Simulation summary

hydroxylated (101) face of α-cristobalite SiO₂ with 4.9 OH nm⁻² present as single silanols, band of the torsion of OH bonded to Si (the higher in wavenumber of 2 such; one mode per cell) at the reacting site after the step Hf-O-H* + GaMe3 → Hf-O-GaMe2* + CH4 (earlier: HfCl4 binds at O-H and loses Cl as HCl, then H2O replaces the grafted group's Cl with OH, releasing HCl (three times)), 1.6 nm² cell by DFT-PBEsol (remark: not checked against measurements; the product may have lower forms; rough, from few k-points) -> IR intensity per cell summed over both in-plane directions 61 km/mol